First-principles data

According to HSEsol, Sc2O2S (P6_3/mmc) (+0.5% uniaxial deformation along [1-100]) has a theoretical E_gap of 3.17 eV.

At the B3LYP level, Cu2CN2 (I4/mmm) (under biaxial strain of -2.25% in the (100) plane) shows a theoretical E_gap of 2.03 eV.

According to GGA-PBEsol, Cu2ZnSnS4 (I-4) (-1% uniaxial strain along [001]) (remark: doubtful: the gap is so narrow that the bands may be crossed or inverted) has a theoretical E_gap of 0.13 eV.

According to rVV10, ScCl3 (R-3) has a theoretical E_gap of 3.48 eV.